{"formula": "Cu2C", "sg": "Fm-3m", "xc": "DFT (LDA)", "electronic DOS in a window of about ±0.2 eV centered on the Fermi energy [states/eV per atom]": 0.475, "Fermi-surface average of vF [10⁵ m/s]": 7.039, "shear modulus (VRH average) [GPa]": 75.69, "Young's modulus E in the Hill approximation [GPa]": 203.7, "single-crystal elastic constant C11 [GPa]": 392.4, "single-crystal elastic constant C12 [GPa]": 133.2}
{"formula": "Fe₄Al₃Si", "sg": "P4/mmm", "xc": "DFT (LDA)", "electronic DOS in a window of about ±0.2 eV centered on the Fermi energy [states/eV per atom]": 1.059, "spin polarization ratio near the Fermi energy [%]": -30.96, "largest local spin magnetic moment μ_spin [Bohr magnetons]": 0.576}
{"formula": "AuCu3", "sg": "Pmm2", "case": "on the lattice of AuAg3", "xc": "HSE12s", "electronic DOS in a window of about ±0.2 eV centered on the Fermi energy [states/eV per atom]": 0.232, "Fermi-surface average of vF [10⁵ m/s]": 12.21}
{"formula": "NbPt₂Ni", "sg": "I4̄m2", "xc": "DFT-PBEsol", "electronic DOS in a window of about ±0.2 eV centered on the Fermi energy [states/eV per atom]": 0.511, "Fermi-surface average of vF [10⁵ m/s]": 4.158, "shear modulus (VRH average) [GPa]": 104.3, "Young's modulus E in the Hill approximation [GPa]": 276.7, "single-crystal elastic constant C11 [GPa]": 356.6, "single-crystal elastic constant C12 [GPa]": 233.9}
{"formula": "AuAs", "sg": "P21/m", "case": "on the lattice of AuSb", "xc": "DFT-HSE06", "electronic DOS in a window of about ±0.2 eV centered on the Fermi energy [states/eV per atom]": 0.329, "Fermi-surface average of vF [10⁵ m/s]": 8.634}
{"formula": "CrPd3", "sg": "Pm-3m", "case": "on the lattice of CrRh3", "xc": "WC", "electronic DOS in a window of about ±0.2 eV centered on the Fermi energy [states/eV per atom]": 1.195, "Fermi-surface average of vF [10⁵ m/s]": 2.614, "spin polarization ratio near the Fermi energy [%]": 60.15, "largest local spin magnetic moment μ_spin [Bohr magnetons]": 2.471}
{"formula": "HfFeNiSi₂", "sg": "I4̄m2", "xc": "r2SCAN+SOC", "electronic DOS in a window of about ±0.2 eV centered on the Fermi energy [states/eV per atom]": 0.477}
{"formula": "AgAl4", "sg": "R-3m", "case": "+2% uniaxial strain along [11-20]", "xc": "DFT-HSE06", "electronic DOS in a window of about ±0.2 eV centered on the Fermi energy [states/eV per atom]": 0.275, "E(ε) − E(0) [meV per atom]": 3.439, "uniaxial stress σ (positive in tension) [GPa]": 3.024}
{"formula": "CaIrSn", "sg": "P4/nmm", "case": "+3% biaxial strain in the (001) plane", "xc": "WC", "electronic DOS in a window of about ±0.2 eV centered on the Fermi energy [states/eV per atom]": 0.639}
{"formula": "W₅Ru₃", "sg": "P4̄m2", "xc": "r2SCAN+SOC", "remark": "doubtful", "electronic DOS in a window of about ±0.2 eV centered on the Fermi energy [states/eV per atom]": 0.878}
{"formula": "SnZn₃Te₄", "sg": "P4̄3m", "xc": "DFT-r2SCAN", "electronic DOS in a window of about ±0.2 eV centered on the Fermi energy [states/eV per atom]": 0.147}
{"formula": "In₅NAs₄", "sg": "R3m", "xc": "DFT-HSE06", "electronic DOS in a window of about ±0.2 eV centered on the Fermi energy [states/eV per atom]": 0.046}
{"formula": "strontium pernitride", "sg": "I4/mmm", "xc": "GAM", "electronic DOS in a window of about ±0.2 eV centered on the Fermi energy [states/eV per atom]": 0.539, "Fermi-surface average of vF [10⁵ m/s]": 4.834, "free-carrier plasma energy averaged over all directions [eV]": 4.752, "in-plane Drude plasma frequency [eV]": 3.951, "ħω_p,c [eV]": 6.044, "directionally averaged resistivity–mean free path product [10⁻¹⁶ Ω m²]": 11.81}
{"formula": "NiCu₂Al", "sg": "P4/mmm", "xc": "HISS", "electronic DOS in a window of about ±0.2 eV centered on the Fermi energy [states/eV per atom]": 0.292, "Fermi-surface average of vF [10⁵ m/s]": 9.006}
{"formula": "NiAs-type NbS", "sg": "P63/mmc", "xc": "DFT (LDA)", "electronic DOS in a window of about ±0.2 eV centered on the Fermi energy [states/eV per atom]": 0.647, "Fermi-surface average of vF [10⁵ m/s]": 5.218}
{"formula": "η-Hf₃N₂", "xc": "DFT (LDA)", "electronic DOS in a window of about ±0.2 eV centered on the Fermi energy [states/eV per atom]": 0.389}
{"formula": "La2Ru4ZnSi3", "sg": "P-4m2", "xc": "r2SCAN+SOC", "electronic DOS in a window of about ±0.2 eV centered on the Fermi energy [states/eV per atom]": 0.422}
{"formula": "MoRu", "sg": "Pm3̄m", "xc": "DFT-PBEsol", "electronic DOS in a window of about ±0.2 eV centered on the Fermi energy [states/eV per atom]": 2.103, "Fermi-surface average of vF [10⁵ m/s]": 3.339, "spin polarization ratio near the Fermi energy [%]": 7.55, "largest local spin magnetic moment μ_spin [Bohr magnetons]": 0.143}
{"formula": "CaCuP", "sg": "P6₃/mmc", "xc": "AM05", "electronic DOS in a window of about ±0.2 eV centered on the Fermi energy [states/eV per atom]": 0.139}
{"formula": "BePbPAs", "sg": "I2₁2₁2₁", "case": "on the lattice of BeSnPAs", "xc": "DFT-r2SCAN", "electronic DOS in a window of about ±0.2 eV centered on the Fermi energy [states/eV per atom]": 0.018}
{"formula": "AuAl", "sg": "Pnma", "xc": "DFT (LDA)", "electronic DOS in a window of about ±0.2 eV centered on the Fermi energy [states/eV per atom]": 0.235}
{"formula": "As3BN4", "sg": "P-43m", "case": "on the lattice of In3BN4", "xc": "DFT-PBEsol", "electronic DOS in a window of about ±0.2 eV centered on the Fermi energy [states/eV per atom]": 0.573}
{"formula": "YRhAu₂", "sg": "P4/mmm", "xc": "TM", "electronic DOS in a window of about ±0.2 eV centered on the Fermi energy [states/eV per atom]": 0.144}
{"formula": "VRh", "sg": "Cmmm", "xc": "DFT-PBEsol", "electronic DOS in a window of about ±0.2 eV centered on the Fermi energy [states/eV per atom]": 0.830, "Fermi-surface average of vF [10⁵ m/s]": 2.698, "shear modulus (VRH average) [GPa]": 95.35, "Young's modulus E in the Hill approximation [GPa]": 254.5, "VRH Poisson's ratio": 0.335, "longitudinal wave velocity of the polycrystalline aggregate [km s⁻¹]": 6.287}